Computed values

bare (100) face of TiN, surface Ti atom (bonded to 5 N, and to F of the adsorbate; 0.1 Å below the adsorbate-free surface's top heavy atom; one of 4 alike) beside intact adsorbed TaF5, 0.86 nm⁻² coverage
functional: r2SCAN on r2SCAN+rVV10 geometries
ground-state QTAIM charge of Ti: 1.85 e
final-state Bader charge of Ti, including the core-hole charge: 1.47 e

Zr–O bond cleavage in Zr(OH)3-OZr(OH)3 (a cluster model of ZrO2) by OH⁻ in aqueous solution, 6 additional explicit water molecules, 1 M etchant, hydrolysis
functional: LC-ωPBE-D3(BJ)/SMD//B3LYP-D4
remark: this method missed its lab check; includes the metal's uptake of water; the metal may hold too few waters; forms with a further bridge, which can be much lower, were left out
free energy of the pre-reaction complex with respect to the isolated reactants at 25 °C: -125.8 kJ mol⁻¹
ΔG‡ (Zr–O cleavage, 25 °C, vs. separated reactants): -81.5 kJ mol⁻¹
ΔG(separated reactants → product complex) at 25 °C: -108.8 kJ mol⁻¹

dissociation of adsorbed SiH3N(CH3)2 into SiH2N(CH3)2* and H* on Si-terminated TaSi2(10-12) bearing 7.9 CH3 per nm², supercell area of 1.53 nm²
functional: harmonic transition-state theory on optB88-vdW//rev-vdW-DF2
remark: the same calculation in rev-vdW-DF2 missed its lab check on clean surfaces' barriers; the layer has a lower arrangement that the search missed; the surface itself rearranges; may be too fast, as any rise to the separated fragments isn't counted
log10 of the unblocked reaction probability per gas-surface encounter at 300 °C (no blocking by the layer): -11.1

amorphous Ga-Zn-O with Ga:Zn = 1:2, Ga atom (with a share of the trapped electrons; neighbours O at 1.83, 1.89 and 1.96 Å; nearest metal Zn at 2.55 Å; 1.4 Å from the defect) at an O vacancy (charge 0; the missing O was bonded to 1 Ga and 3 Zn; nearest metals Ga at 1.4 Å, Zn at 1.6 Å, Zn at 2.2 Å, Zn at 2.3 Å and Zn at 3.2 Å)
functional: DFT (r2SCAN)
remark: a learned potential made the glass
sphere-projected s population difference for the same atom (defective minus defect-free): 0.10

iPrOH adsorbed on hydroxylated monoclinic HfO2(001), with 7.6 bridging OH per nm², coverage 0.95 per nm², intact
functional: r2SCAN+rVV10
distortion energy of the surface on adsorption: 0.35 eV
deformation energy of the adsorbate: 0.06 eV
interaction energy of the deformed adsorbate and surface: -1.69 eV
nonlocal dispersion component of E_ads: -0.34 eV

Ni2Si (nickel silicide) in Pnma, Ta dopant on a Si site (Ta(Si))
functional: PBEsol on r2SCAN geometries
remark: not checked against measurements
solution energy of Ta relative to bulk Ta and bulk Si: 1.81 eV

HfZrO4 in P-1, Ag on Hf's site, an ordered alloy
functional: r2SCAN with HSE06 band edges
remark: less sure for a partly filled d or f shell; the host's gap may be too narrow
(1+/1−) CTL above the VBM: 1.17 eV
(1+/1−) CTL below the CBM: 4.21 eV
(1−/2−) CTL above the VBM: 2.23 eV
(1−/2−) CTL below the CBM: 3.15 eV
(2−/3−) CTL above the VBM: 2.96 eV
(2−/3−) CTL below the CBM: 2.42 eV

near-interface V_Si in a SiO2/Si0.5Ge0.5(001) stack (Si0.5Ge0.5 strained to Si), distance into Si0.5Ge0.5 from interface 1: 7.9 Å, first coordination shell of 2 Ge and 2 Si
functional: hybrid DFT (HSE06)
remark: one site in one model; this method missed its lab check
trap energy E_T − E_V for the -1/-2 transition, with respect to the a-SiO2 valence band: 4.47 eV
thermodynamic transition level (-1/-2), energy below the conduction band minimum of amorphous SiO2: 3.00 eV

amorphous Y2Si2O7, reaction Si-O + HF → Si-F + H-O of one molecule with one Si-O bond, at one 1.64 Å bond picked for a low transition state, with the attacked Si bonded to 4 O, and the leaving O to 1 Si and 2 Y at angles of 106° and 147° to the bond
functional: PBE0-D3(BJ) on r2SCAN+rVV10 geometries
remark: a learned potential made the glass; the molecule splits at another bond first
theoretical supercell band gap at Γ in the product state: 6.58 eV

Si–N bond-breaking reaction between OH⁻ and a cluster mimicking silicon nitride (SiF3-NHSiH3) under aqueous conditions, 1 explicit waters beyond the reactants, c(etchant) = 1 mol/L, associative
functional: PBE0-D3(BJ)/SMD//B3LYP-D4
remark: this method missed its lab check; with so few waters the separated reactants lie too high, so the etchant seems too reactive
free energy of the pre-reaction complex with respect to the isolated reactants at 25 °C: -28.4 kJ mol⁻¹
Gibbs activation energy ΔG‡ of TS1 measured from the separate reactants (2 H transfers with formation of the Si-O bond, 25 °C): 16.0 kJ mol⁻¹
ΔG of the adduct intermediate with respect to the separate reactants at 25 °C: -98.8 kJ mol⁻¹
Gibbs free energy of TS2 (Si–N bond cleavage with 2 H transfers) relative to the separated reactants at 25 °C: -35.4 kJ mol⁻¹
ΔG(separated reactants → product complex) at 25 °C: -113.5 kJ mol⁻¹

(111)-oriented germanium in which every top surface atom carries one H atom, etch step (*Ge)GeHCl2 + H2O(g) → *GeH + GeHCl2(OH)(g) (H2O breaking the last Ge-Ge back bond), cell area 1.25 nm²
functional: HSE06-D3(BJ)//r2SCAN+rVV10
remark: its k-points omit Γ, so the gap may be too wide
E_LUMO of the reacted slab (E_vac = 0, any gas product removed): -3.05 eV

amorphous mixed oxide of indium, gallium and zinc in the atomic proportions 2:3:1, O atom (bonded to 1 In, 1 Ga and 1 Zn; 3.49 Å from the defect) at an O vacancy holding two H (charge 0; as two H on metals; the missing O was bonded to 1 In and 2 Ga; nearest metals Ga at 2.0 Å, In at 2.1 Å, Ga at 2.5 Å, In at 3.0 Å and Ga at 3.4 Å)
functional: LAK on r2SCAN geometries
remark: such values missed their lab check; a learned potential made the glass
¹⁷O QCC (C_Q): 4.06 MHz

6-coordinate surface site on α-AlF3(01-12), reaction Al* + F* + HCl(g) → AlCl* + HF(g) at a top Al atom (originally bonded to 6 F), 1.92 nm² supercell
functional: RPBE//r2SCAN+rVV10
remark: not checked against measurements
ligand-uptake reaction energy: 0.42 eV

intermediate in the gas-phase ligand-exchange reaction HfI4 + TiCl4 → HfClI3 + TiCl3I, in the singlet state, with the new bonds and those yet to be cleaved
functional: ωB97X-D3(BJ)
Ti-I internuclear distance for the bond formed in going from reactants to products: 2.70 angstrom
Mayer bond order of the new Ti–I bond made by the reaction: 0.81

the Σ13 (320)[001] symmetric tilt grain boundary in β-Sn
functional: RPBE
remark: the same calculation in r2SCAN missed its lab check; may depend on the cell's size
grain boundary energy: 0.150 J/m²

one hydrogen atom introduced into the amorphous Ta75Si25 structure, single cell, highest saddle point on the lowest-barrier percolation path, Ta neighbors at 1.84, 1.87 and 1.87 Å, no ZPE correction
functional: PBEsol on rescaled r2SCAN geometries
remark: the same calculation in r2SCAN missed its lab check on diffusion barriers; for H in metallic glasses such barriers are mostly above the measured ones; a learned potential made the glass
activation energy of permeability (per atom, from H2 gas): -0.02 eV
diffusion activation energy E_D: 0.61 eV